Relaxed structures from a DFT study of a Ga vacancy near the interface of HfO2 on GaAs(110)

They can include metastable forms and reference structures, such as a clean host or a free molecule. Learned potentials proposed many of the starting structures, and made any amorphous part.

A periodic cell (As96Ga95H8Hf78O156, charge +2, net moment 1 μB), relaxed in HSE06:
433
Lattice="11.3358 12.0234 0 -11.3358 12.0234 0 -0.0142 0.5917 27.5038" pbc="T T T"
As 7.035 12.126 0.001
Ga -3.14 14.297 0.1
Ga 8.193 14.286 0.091
As -10.088 12.128 0.301
As 1.253 12.13 0.302
As -4.45 16.4 0.292
As 6.887 16.388 0.278
As 1.34 4.028 0.442
Ga -2.658 10.372 0.444
Ga -8.499 14.056 0.433
Ga 2.833 14.072 0.432
As 1.322 16.056 0.434
Ga 8.689 10.367 0.471
Ga -2.847 6.155 0.603
As -4.009 8.312 0.637
Ga -8.683 10.149 0.565
Ga 2.654 10.152 0.576
Ga -2.836 18.183 0.63
As 1.291 8.076 0.75
As 7.325 8.311 0.655
As 1.288 20.099 0.72
Ga 2.625 6.022 0.805
Ga 2.621 18.046 0.79
As -1.532 2.165 2.182
Ga -5.483 12.202 2.191
Ga 5.845 12.209 2.205
As -1.527 14.202 2.186
Ga 0.015 0.223 2.393
Ga -0.036 4.066 2.437
As -7.031 10.246 2.364
As 4.299 10.235 2.387
Ga 0.018 12.263 2.39
As -7.027 14.137 2.416
As 4.302 14.142 2.415
Ga -5.683 16.201 2.417
Ga 5.658 16.198 2.403
As -1.395 6.12 2.535
As 4.308 6.221 2.526
Ga -5.655 8.238 2.476
Ga 5.703 8.244 2.512
As -1.387 10.264 2.522
Ga -0.029 16.108 2.454
As 4.314 18.228 2.495
As -1.378 22.27 2.548
As -1.383 18.16 2.561
Ga -0.146 8.198 2.676
Ga -0.084 20.222 2.698
Ga -2.811 14.174 4.295
Ga 8.519 14.184 4.292
As 1.467 4.138 4.389
Ga -2.889 6.17 4.446
Ga -8.468 10.239 4.392
Ga -2.853 10.196 4.447
Ga 2.87 10.26 4.42
As -9.905 12.236 4.42
As -4.246 12.189 4.352
As 1.435 12.247 4.418
As 7.084 12.195 4.353
Ga -8.405 14.166 4.434
Ga 2.928 14.196 4.439
As -4.245 16.174 4.414
As 1.465 16.178 4.403
As 7.08 16.172 4.419
Ga 2.822 6.175 4.49
As -4.255 8.196 4.477
As 7.119 8.2 4.498
Ga 8.51 10.228 4.504
Ga -2.849 18.179 4.507
Ga 2.855 18.212 4.478
As 1.399 8.218 4.565
As 1.471 20.235 4.551
As -1.405 2.205 6.333
As -1.4 14.187 6.333
Ga 0.031 0.203 6.447
Ga 0.042 4.194 6.361
As -1.389 6.234 6.413
As -7.084 10.213 6.423
As -1.362 10.156 6.439
As 4.247 10.204 6.444
Ga -5.636 12.186 6.366
Ga 5.696 12.206 6.373
Ga -5.624 16.172 6.438
Ga 0.042 16.189 6.395
Ga 5.687 16.2 6.44
As 4.308 6.211 6.451
Ga -5.678 8.204 6.463
Ga 5.71 8.242 6.482
Ga 0.058 12.211 6.452
As -7.051 14.189 6.468
As 4.281 14.195 6.472
As -1.385 18.2 6.465
As 4.277 18.206 6.479
Ga 0.029 20.221 6.529
As -1.378 22.235 6.486
As 0.14 8.199 6.7
As -4.189 12.175 8.346
Ga -2.801 14.204 8.35
As 1.443 4.186 8.38
Ga -2.828 6.219 8.432
Ga -8.492 10.213 8.444
As 7.123 12.19 8.364
Ga 8.526 14.212 8.35
As -4.23 16.208 8.449
As 1.469 16.207 8.38
As 7.113 16.218 8.436
Ga 3.119 5.91 8.519
As -4.252 8.208 8.462
As 7.122 8.212 8.474
Ga 2.813 10.145 8.452
Ga -2.783 10.156 8.472
Ga 8.568 10.203 8.502
As -9.925 12.207 8.49
As 1.428 12.179 8.491
Ga -8.463 14.163 8.468
Ga 2.865 14.186 8.471
Ga -2.801 18.214 8.462
Ga 2.874 18.215 8.495
As 1.455 20.211 8.513
As -1.348 2.206 10.329
Ga -5.633 12.174 10.332
Ga 5.682 12.201 10.337
As -1.344 14.24 10.327
Ga 0.093 4.179 10.399
As -1.39 6.15 10.42
Ga -5.675 16.181 10.446
Ga 0.083 16.235 10.369
Ga 5.645 16.217 10.434
Ga -5.693 8.24 10.456
Ga 5.693 8.277 10.459
As -7.132 10.226 10.469
As -1.319 10.203 10.475
As 4.195 10.214 10.467
As -7.075 14.172 10.48
As 4.254 14.189 10.481
As -1.388 18.205 10.454
As 4.266 18.238 10.521
Ga 0.07 20.175 10.536
As -1.324 22.192 10.511
As 4.302 6.242 10.58
Ga -11.296 12.21 10.555
Ga 0.068 12.249 10.551
Ga -0.125 8.154 10.835
As -4.03 12.194 12.194
As 7.291 12.189 12.2
Ga -2.817 14.313 12.249
Ga 8.508 14.306 12.249
As 1.543 4.151 12.349
As 1.539 16.205 12.332
Ga -2.956 6.222 12.367
As -4.298 8.242 12.442
As -4.291 16.227 12.444
As 7.039 16.219 12.432
Ga -2.93 18.246 12.36
As 7.05 8.242 12.462
Ga -2.756 10.128 12.514
Ga 8.593 10.135 12.505
Ga -8.588 10.209 12.505
Ga 2.764 10.25 12.502
As 1.505 8.13 12.619
Ga -8.402 14.13 12.589
Ga 2.928 14.174 12.588
As 1.463 20.143 12.576
Ga 2.973 6.111 12.695
As -9.964 12.231 12.653
As 1.376 12.252 12.655
Ga 2.984 18.177 12.659
Ga -5.631 12.094 13.933
Ga 5.694 12.114 13.938
As -1.312 2.351 14.198
Ga -0.001 4.501 14.164
As -1.309 14.386 14.198
Ga 0.008 16.544 14.154
As -1.655 6.249 14.399
As -7.153 10.236 14.406
As 4.177 10.24 14.412
As -1.657 18.276 14.41
Ga -0.149 20.231 14.428
Ga -5.671 8.25 14.512
Ga -0.161 8.206 14.456
Ga 5.662 8.258 14.507
Ga -5.629 16.184 14.537
Ga 5.706 16.195 14.538
Ga 11.127 12.243 14.646
Ga -0.212 12.256 14.644
As -6.962 14.08 14.554
As 4.363 14.095 14.561
As -1.532 10.211 14.674
As 4.315 18.216 14.748
As -1.535 22.23 14.681
As 4.32 6.191 14.753
H -2.359 14.448 15.286
H 8.977 14.452 15.288
O 1.172 5.099 15.416
O 1.172 17.107 15.429
O -4.843 11.693 15.6
O 6.478 11.695 15.606
H -4.69 8.468 15.709
H 6.617 8.469 15.726
O -4.318 16.159 15.963
O 7.023 16.162 15.962
O 0.401 8.04 16.325
O 0.4 20.06 16.318
O 0.08 0.75 16.516
O 0.078 12.769 16.514
Hf -6.967 11.951 16.623
Hf 4.369 11.952 16.628
Hf -3.009 5.633 16.744
Hf -3.012 17.655 16.743
Hf 1.569 6.271 16.843
Hf 1.563 18.298 16.84
O -2.675 7.896 17.215
O -2.68 19.922 17.214
O -2.278 3.833 17.312
O -2.286 15.853 17.315
Hf -1.104 21.098 17.34
O -4.805 6.31 17.439
Hf -1.103 9.075 17.354
Hf -4.107 11.626 17.393
Hf 7.231 11.627 17.393
O -4.811 18.334 17.438
O -8.6 10.78 17.482
O 2.734 10.779 17.486
O -8.26 13.242 17.46
O -5.481 13.231 17.468
O 3.075 13.241 17.463
O 5.854 13.232 17.474
O 3.235 7.502 17.635
Hf -4.414 14.903 17.632
Hf 6.921 14.904 17.629
O 3.236 19.529 17.631
Hf -0.95 2.35 17.66
O 2.891 4.932 17.708
O -2.808 13.349 17.699
O 8.528 13.35 17.694
Hf -0.953 14.375 17.663
O 2.89 16.961 17.712
O -5.969 10.53 17.769
O 5.365 10.53 17.776
O -2.361 10.668 17.811
O 8.974 10.668 17.814
O -6.246 15.822 17.865
O 5.089 15.822 17.859
O 0.228 5.557 18.048
Hf 4.637 5.951 18.027
Hf 4.636 17.978 18.017
Hf -10.039 12.219 18.064
Hf 1.296 12.22 18.064
O 0.226 17.58 18.051
O 1.078 2.481 18.212
O 1.077 14.501 18.211
Hf -8.131 15.061 18.393
Hf 3.203 15.065 18.39
Hf -7.637 9.316 18.478
Hf 3.698 9.315 18.481
O -2.619 5.965 18.745
O 0.053 10.438 18.684
O -2.622 17.989 18.744
O 0.055 22.465 18.679
Hf -3.918 7.578 18.934
Hf -3.919 19.603 18.933
O -0.521 0.955 19.135
O -0.706 7.955 19.065
O -0.522 12.975 19.134
O -0.707 19.981 19.059
O -6.062 7.765 19.232
O 5.272 7.764 19.236
O -4.08 11.798 19.494
O 7.258 11.8 19.493
Hf -2.008 11.713 19.603
Hf 9.33 11.713 19.602
Hf -0.793 17.972 19.648
O -0.919 3.479 19.68
Hf -0.791 5.942 19.651
O -4.184 15.253 19.669
O 7.153 15.254 19.664
O -0.922 15.496 19.677
O 2.149 9.092 19.869
O -3.659 9.286 19.878
O 7.675 9.284 19.879
O 2.151 21.118 19.865
O -9.399 12.722 19.987
O 1.934 12.717 19.989
O -7 14.182 20.049
O 4.333 14.182 20.046
O -6.43 17.266 19.994
O 4.908 17.266 19.987
O 2.245 3.768 20.055
O 2.243 15.79 20.053
O -7.127 10.371 20.217
O 4.206 10.368 20.22
Hf 0.719 2.425 20.443
Hf 0.159 9.174 20.384
Hf 0.718 14.446 20.443
Hf 0.16 21.198 20.377
Hf -5.059 10.49 20.655
Hf 6.276 10.491 20.652
O -4.093 6.829 20.829
O -4.093 18.852 20.83
Hf -2.564 3.403 20.934
Hf -2.563 15.426 20.936
O -2.398 13.285 20.98
O 8.939 13.287 20.979
Hf -5.812 15.488 20.978
Hf 5.522 15.489 20.971
O 0.665 18.409 21.048
O 0.664 6.384 21.052
O -1.217 10.613 21.09
O -1.215 22.635 21.087
O -1.939 5.296 21.23
Hf -7.844 12.625 21.248
Hf 3.49 12.626 21.249
O -1.937 17.318 21.229
Hf 5.255 6.816 21.262
Hf 5.254 18.837 21.257
O 3.285 7.076 21.458
O 3.285 19.1 21.452
Hf 2.266 5.169 21.572
O -5.913 12.116 21.616
O 5.421 12.116 21.613
Hf 2.263 17.194 21.567
O -1.282 8.058 21.687
Hf -8.218 9.172 21.743
Hf 3.118 9.172 21.746
O -1.284 20.08 21.683
O -6.053 8.835 21.883
O 5.281 8.836 21.887
O 0.161 1.294 22.09
O 0.901 3.697 22.125
O 0.158 13.318 22.091
O 0.897 15.722 22.12
O -4.123 16.361 22.122
O 7.211 16.36 22.116
O 1.138 8.925 22.237
O 4.102 16.303 22.248
O 1.137 20.948 22.231
O -3.812 10.853 22.348
O 7.52 10.85 22.346
O -7.233 16.302 22.255
Hf -3.169 6.264 22.583
O -8.281 11.069 22.564
O 3.057 11.069 22.568
O -8.445 13.893 22.599
O 2.886 13.896 22.596
Hf -3.167 18.287 22.584
Hf -2.144 9.583 22.745
O -5.41 14.346 22.722
O 5.923 14.345 22.716
Hf -2.144 21.607 22.742
O -2.028 2.998 22.86
Hf -1.671 12.929 22.874
Hf 9.666 12.933 22.873
O -2.027 15.019 22.861
Hf 0.194 7.252 23.064
Hf 0.192 19.277 23.06
O -5.467 6.515 23.179
O -5.466 18.539 23.183
O -3.595 8.27 23.337
O -3.594 20.294 23.339
O 1.772 5.903 23.389
Hf -5.081 12.277 23.41
Hf 6.254 12.275 23.406
O 1.771 17.926 23.383
O -1.356 6.063 23.62
O -1.356 18.088 23.621
Hf 0.956 2.408 23.75
Hf 0.949 14.439 23.748
O -1.308 11.148 23.801
O -1.313 23.175 23.8
Hf -5.533 8.656 23.913
Hf 5.808 8.657 23.915
O -7.809 8.847 23.948
O 3.526 8.85 23.956
O 7.904 13.165 24.046
Hf -7.116 15.065 23.972
Hf 4.216 15.064 23.966
Hf -3.749 15.21 24.012
Hf 7.582 15.208 24.006
O -3.43 13.166 24.051
O -1.086 8.604 24.187
O -1.086 20.63 24.182
O -5.801 10.608 24.308
O 5.536 10.609 24.311
O -3.534 5.32 24.478
O -6.748 12.978 24.492
O 4.586 12.977 24.488
O -3.531 17.346 24.482
O -0.619 1.45 24.615
Hf -7.92 11.378 24.556
Hf 3.419 11.375 24.56
O -0.619 13.471 24.618
O -9.621 12.431 24.672
O 1.716 12.425 24.675
O 2.421 3.221 24.848
O 3.998 5.048 24.793
O 2.418 15.242 24.845
O 3.996 17.067 24.783
O 0.179 4.235 24.908
O 0.177 16.257 24.899
O -5.422 15.568 25.022
O 5.91 15.565 25.017
O 0.88 7.282 25.178
Hf -5.527 17.713 25.192
Hf 5.804 17.71 25.185
O 0.874 19.305 25.17
Hf 2.024 5.254 25.289
Hf 2.022 17.277 25.284
O 0.948 21.895 25.343
Hf -1.531 5.087 25.37
O 0.952 9.866 25.36
Hf -0.035 11.67 25.396
Hf -1.527 17.118 25.375
Hf -0.038 23.692 25.396
O -5.65 7.625 25.559
O 5.685 7.628 25.562
Hf 2.549 8.54 25.674
Hf 2.541 20.563 25.667
O -2.533 3.374 25.789
O -2.53 15.407 25.797
Hf -0.606 8.572 26.083
Hf -0.609 20.597 26.082
O -7.928 10.313 26.313
O 3.408 10.313 26.326
O 3.102 6.774 26.439
O 3.101 18.794 26.42
O -1.604 6.777 26.566
O -1.337 10.428 26.596
O -1.608 18.807 26.573
O -1.337 22.453 26.601
H -7.44 14.628 26.796
H 3.891 14.635 26.794
H -4.924 8.841 26.947
H 6.405 8.841 26.968
As -4.314 12.732 27.492

A periodic cell (As96Ga95H8Hf78O156, charge +1), relaxed in HSE06:
433
Lattice="11.3358 12.0234 0 -11.3358 12.0234 0 -0.0142 0.5917 27.5038" pbc="T T T"
As -4.282 12.122 0.005
As 7.054 12.135 -0.002
Ga -3.131 14.288 0.103
Ga 8.211 14.294 0.113
As -10.067 12.118 0.308
As 1.252 12.131 0.308
As -4.443 16.394 0.287
As 6.936 16.41 0.313
Ga 2.846 14.069 0.441
As 1.344 16.06 0.44
As 1.314 4.045 0.468
Ga -2.64 10.358 0.483
Ga 8.699 10.369 0.472
Ga -8.513 14.073 0.452
As 7.337 8.311 0.649
Ga -8.651 10.141 0.577
Ga 2.64 10.147 0.589
Ga -2.829 18.179 0.626
As -3.957 8.279 0.694
As 1.302 20.099 0.721
Ga 2.618 6.028 0.812
Ga -2.776 6.135 0.798
As 1.267 8.069 0.775
Ga 2.643 18.05 0.798
As -1.516 2.172 2.189
Ga -5.461 12.181 2.209
Ga 5.855 12.213 2.196
As -1.52 14.195 2.186
Ga 0.023 0.227 2.393
As -6.994 10.216 2.383
As 4.316 10.241 2.369
Ga 0.01 12.243 2.394
As -7.007 14.127 2.411
As 4.322 14.151 2.418
Ga -5.67 16.199 2.42
Ga 5.687 16.21 2.425
Ga -0.069 4.113 2.474
As 4.316 6.217 2.515
Ga -5.59 8.206 2.538
Ga 5.711 8.242 2.506
Ga -0.02 16.103 2.453
As 4.331 18.228 2.511
As -1.367 22.27 2.547
As -1.371 10.234 2.563
As -1.376 18.157 2.555
Ga -0.076 20.218 2.697
Ga -0.127 8.155 2.754
As -1.446 6.11 2.887
As 7.091 12.19 4.345
Ga -2.804 14.169 4.298
Ga 8.49 14.193 4.266
As 1.522 4.152 4.358
Ga -8.463 10.237 4.388
Ga 2.916 10.307 4.414
As -9.899 12.237 4.418
As -4.223 12.17 4.367
As 1.441 12.257 4.406
Ga -8.364 14.144 4.438
Ga 2.924 14.199 4.427
As -4.239 16.165 4.417
As 1.468 16.185 4.403
Ga 2.887 6.207 4.523
As 7.126 8.195 4.491
Ga -2.821 10.171 4.513
Ga 8.512 10.222 4.497
As 7.078 16.18 4.457
Ga -2.844 18.172 4.503
Ga 2.868 18.211 4.493
As 1.476 20.232 4.55
As -4.194 8.148 4.555
As 1.493 8.269 4.588
Ga -2.849 6.099 5.105
As -1.449 2.143 6.329
As -1.397 14.198 6.335
Ga 0.294 3.79 6.377
As -7.106 10.232 6.425
As 4.301 10.225 6.424
Ga -5.628 12.181 6.373
Ga 5.716 12.219 6.37
Ga 5.644 16.138 6.438
Ga -5.617 16.18 6.445
Ga 0.043 16.194 6.396
As 4.33 6.186 6.482
As -0.015 8.07 6.526
Ga -5.69 8.248 6.468
Ga 5.712 8.216 6.477
As -1.3 10.196 6.494
Ga -11.296 12.179 6.45
Ga 0.085 12.246 6.452
As -7.033 14.186 6.477
As 4.238 14.163 6.473
As -1.386 18.199 6.464
As 4.294 18.207 6.482
Ga 0.032 20.21 6.528
As -1.386 22.212 6.486
Ga -2.843 6.152 7.898
As -4.183 12.166 8.348
As 1.488 4.207 8.408
As -4.22 8.175 8.412
Ga -8.5 10.218 8.449
Ga 2.894 10.295 8.426
As 7.127 12.186 8.367
Ga -2.801 14.199 8.356
Ga 8.498 14.217 8.381
As 1.463 16.226 8.385
As 7.078 16.202 8.41
Ga 2.898 6.222 8.454
As 7.117 8.207 8.476
As 1.496 8.265 8.46
Ga -2.773 10.146 8.502
Ga 8.56 10.193 8.508
As -9.927 12.212 8.495
As 1.418 12.233 8.508
Ga -8.455 14.165 8.473
Ga 2.849 14.21 8.487
As -4.226 16.201 8.454
Ga -2.807 18.209 8.463
Ga 2.879 18.223 8.485
As 1.452 20.213 8.514
As -1.465 6.184 10.122
As -1.353 2.208 10.329
Ga 0.015 4.235 10.347
Ga -5.633 12.176 10.331
Ga 5.686 12.202 10.345
As -1.351 14.238 10.336
Ga -5.661 8.222 10.418
Ga -5.703 16.211 10.432
Ga 0.074 16.233 10.373
Ga 5.643 16.218 10.427
As 4.256 6.228 10.502
Ga 0.012 8.116 10.46
Ga 5.661 8.246 10.452
As -7.114 10.213 10.453
As -1.331 10.164 10.502
As 4.209 10.227 10.472
As -7.072 14.176 10.482
As 4.256 14.192 10.481
As -1.397 18.204 10.46
As 4.268 18.24 10.511
Ga 0.064 20.171 10.537
As -1.331 22.189 10.515
Ga 0.022 12.215 10.558
Ga 0.027 24.235 10.555
Ga -2.921 6.225 12.181
As -4.041 12.194 12.201
As 7.287 12.189 12.208
Ga -2.84 14.319 12.249
Ga 8.496 14.309 12.244
As 1.511 4.187 12.292
As 1.537 16.204 12.332
As -4.291 8.229 12.413
As -4.316 16.232 12.438
As 7.05 16.238 12.407
Ga -2.948 18.246 12.363
As 1.426 8.111 12.508
As 7.025 8.238 12.459
Ga -2.758 10.125 12.493
Ga 8.575 10.126 12.502
Ga -8.575 10.207 12.493
Ga 2.719 10.208 12.483
Ga 2.956 6.156 12.628
As -9.959 12.23 12.64
As 1.367 12.243 12.644
Ga -8.434 14.163 12.569
Ga 2.921 14.164 12.583
Ga 2.986 18.177 12.649
As 1.464 20.144 12.572
Ga -5.65 12.109 13.926
Ga 5.675 12.104 13.93
Ga -0.015 4.512 14.124
As -1.312 2.349 14.183
As -1.315 14.379 14.196
Ga 0.003 16.536 14.153
As -1.689 6.246 14.298
Ga -0.177 8.189 14.389
As -7.15 10.228 14.401
As 4.144 10.238 14.397
As -1.661 18.274 14.409
Ga -0.15 20.228 14.424
Ga -5.66 8.237 14.482
Ga 5.629 8.253 14.504
As -6.994 14.091 14.548
Ga -5.656 16.195 14.531
Ga 5.715 16.2 14.511
Ga -0.216 12.243 14.632
Ga 11.129 12.243 14.628
As 4.363 14.099 14.555
As 4.269 6.195 14.729
As -1.539 10.201 14.67
As 4.313 18.213 14.743
As -1.534 22.228 14.678
H -2.358 14.444 15.291
H 8.983 14.438 15.281
O 1.129 5.06 15.424
O 1.16 17.099 15.437
O -4.859 11.709 15.601
O 6.454 11.68 15.607
H -4.679 8.457 15.682
H 6.585 8.461 15.726
O -4.334 16.166 15.964
O 7.023 16.164 15.953
O 0.385 8.017 16.288
O 0.397 20.057 16.32
O 0.081 0.751 16.51
O 0.077 12.767 16.513
Hf 4.364 11.947 16.617
Hf -6.967 11.954 16.615
Hf -3.005 5.637 16.711
Hf -3.021 17.651 16.737
Hf 1.569 6.267 16.807
Hf 1.564 18.296 16.837
O -2.668 7.88 17.195
O -2.686 19.931 17.215
O -2.262 3.842 17.286
Hf -1.101 9.065 17.329
O -2.292 15.851 17.311
Hf -1.108 21.102 17.333
O -4.798 6.301 17.432
Hf -4.106 11.624 17.386
Hf 7.224 11.633 17.39
O -4.816 18.339 17.44
O -8.602 10.782 17.48
O 2.728 10.776 17.484
O -8.258 13.243 17.464
O -5.484 13.231 17.474
O 3.077 13.238 17.464
O 5.857 13.24 17.464
Hf -0.949 2.351 17.642
O 3.234 7.506 17.636
Hf -4.419 14.903 17.629
Hf 6.921 14.912 17.622
O 3.24 19.528 17.629
O 2.894 4.931 17.691
O -2.808 13.345 17.693
O 8.527 13.357 17.689
Hf -0.956 14.369 17.652
O 2.892 16.96 17.714
O -5.97 10.529 17.763
O 5.36 10.537 17.782
O -2.364 10.658 17.805
O 8.969 10.674 17.812
O -6.245 15.824 17.874
O 5.09 15.822 17.859
Hf 4.631 5.957 18.025
Hf 4.64 17.977 18.013
O 0.254 5.574 18.055
Hf -10.039 12.224 18.059
Hf 1.294 12.219 18.061
O 0.235 17.584 18.061
O 1.078 2.484 18.209
O 1.076 14.501 18.209
Hf -8.136 15.067 18.389
Hf 3.204 15.063 18.388
Hf -7.635 9.317 18.469
Hf 3.694 9.317 18.484
O -2.612 5.954 18.73
O 0.047 10.434 18.684
O -2.623 17.992 18.738
O 0.049 22.471 18.678
Hf -3.91 7.565 18.928
Hf -3.92 19.606 18.93
O -0.523 0.962 19.129
O -0.723 7.954 19.064
O -0.522 12.973 19.13
O -0.709 19.985 19.059
O -6.055 7.752 19.228
O 5.269 7.771 19.24
O -4.074 11.793 19.489
O 7.256 11.802 19.491
Hf -0.788 5.938 19.642
Hf -2.002 11.701 19.596
Hf 9.331 11.717 19.596
Hf -0.795 17.977 19.648
O -0.921 3.487 19.675
O -4.186 15.252 19.668
O 7.155 15.259 19.664
O -0.925 15.493 19.675
O 2.145 9.093 19.875
O -3.664 9.277 19.866
O 7.67 9.286 19.883
O 2.149 21.12 19.86
O -9.403 12.724 19.987
O 1.934 12.719 19.988
O 4.336 14.182 20.05
O -6.437 17.273 19.995
O 4.913 17.261 19.989
O 2.239 3.777 20.053
O -7.006 14.187 20.051
O 2.245 15.786 20.054
O -7.121 10.359 20.211
O 4.201 10.374 20.225
Hf 0.715 2.43 20.438
Hf 0.152 9.164 20.383
Hf 0.716 14.446 20.438
Hf 0.159 21.203 20.374
Hf -5.055 10.485 20.65
Hf 6.274 10.496 20.653
O -4.086 6.824 20.83
O -4.095 18.852 20.829
Hf -2.562 3.409 20.935
Hf -2.564 15.421 20.931
O -2.393 13.28 20.977
O 8.938 13.29 20.975
Hf -5.817 15.494 20.974
Hf 5.526 15.487 20.976
O 0.659 6.394 21.056
O -1.22 10.603 21.091
O 0.664 18.403 21.052
O -1.218 22.64 21.086
O -1.931 5.299 21.237
Hf -7.848 12.63 21.248
O -1.941 17.315 21.226
Hf 5.252 6.824 21.26
Hf 3.489 12.625 21.251
Hf 5.261 18.833 21.259
O 3.289 19.097 21.447
O 3.282 7.08 21.467
Hf 2.257 5.176 21.576
O -5.916 12.114 21.607
O 5.422 12.12 21.619
Hf 2.266 17.191 21.567
O -1.291 8.053 21.707
Hf -8.214 9.169 21.736
O -1.283 20.082 21.681
Hf 3.111 9.176 21.752
O -6.05 8.831 21.882
O 5.277 8.842 21.892
O 0.159 1.298 22.087
O 0.894 3.702 22.124
O 0.163 13.315 22.089
O 0.901 15.718 22.121
O -4.124 16.359 22.12
O 7.218 16.364 22.126
O 1.13 8.927 22.244
O 1.14 20.946 22.226
O -3.814 10.849 22.346
O 7.523 10.855 22.348
O -7.239 16.304 22.255
O 4.106 16.302 22.253
Hf -3.161 6.267 22.59
O -8.28 11.068 22.559
O 3.059 11.071 22.575
O -8.451 13.897 22.598
O 2.892 13.894 22.603
Hf -3.169 18.284 22.581
O -5.417 14.347 22.715
O 5.929 14.349 22.726
Hf -2.143 21.606 22.741
Hf -2.145 9.583 22.759
O -2.024 2.994 22.858
Hf -1.667 12.93 22.873
Hf 9.664 12.929 22.868
O -2.027 15.017 22.858
Hf 0.187 7.255 23.08
Hf 0.196 19.275 23.058
O -5.465 6.515 23.187
O -5.468 18.54 23.182
O -3.598 8.272 23.343
O -3.595 20.295 23.338
O 1.766 5.905 23.397
Hf -5.084 12.278 23.401
Hf 6.256 12.28 23.413
O 1.777 17.925 23.384
O -1.358 6.067 23.649
O -1.355 18.087 23.617
Hf 0.946 2.414 23.748
Hf 0.96 14.432 23.746
O -1.308 11.151 23.807
O -1.309 23.173 23.798
Hf -5.536 8.657 23.915
Hf 5.807 8.656 23.918
O -7.807 8.846 23.946
O 3.52 8.856 23.966
O -3.432 13.165 24.044
Hf -7.123 15.068 23.97
Hf 4.228 15.067 23.975
Hf -3.75 15.208 24.01
Hf 7.598 15.214 24.02
O 7.909 13.168 24.05
O -1.098 8.603 24.213
O -1.083 20.629 24.181
O -5.803 10.611 24.302
O 5.54 10.608 24.316
O -3.529 5.331 24.494
O -6.751 12.979 24.487
O 4.59 12.976 24.496
O -3.532 17.345 24.479
O -0.62 1.448 24.615
Hf -7.921 11.377 24.553
Hf 3.424 11.371 24.569
O -0.612 13.471 24.616
O -9.621 12.434 24.668
O 1.719 12.418 24.68
O 2.412 3.225 24.844
O 3.993 5.048 24.798
O 2.424 15.245 24.844
O 4.008 17.067 24.795
O 0.17 4.245 24.929
O 0.181 16.26 24.904
O -5.425 15.566 25.016
O 5.923 15.57 25.029
O 0.87 7.28 25.192
Hf -5.529 17.709 25.191
Hf 5.816 17.717 25.201
O 0.881 19.307 25.168
Hf 2.016 5.255 25.301
Hf 2.029 17.277 25.287
O 0.955 21.896 25.34
Hf -1.531 5.109 25.416
O 0.944 9.861 25.377
Hf -0.035 11.667 25.405
Hf -1.526 17.115 25.371
Hf -0.034 23.692 25.395
O -5.644 7.633 25.567
O 5.684 7.624 25.563
Hf 2.54 8.54 25.684
Hf 2.548 20.564 25.67
O -2.521 3.385 25.8
O -2.53 15.403 25.792
Hf -0.617 8.566 26.116
Hf -0.601 20.596 26.081
O -7.92 10.315 26.311
O 3.4 10.308 26.336
O 3.097 6.774 26.444
O 3.11 18.796 26.421
O -1.333 10.432 26.613
O -1.6 18.804 26.568
O -1.327 22.452 26.6
O -1.573 6.769 26.672
H 3.893 14.622 26.791
H -7.463 14.682 26.804
H -4.847 8.718 26.99
H 6.419 8.847 26.961
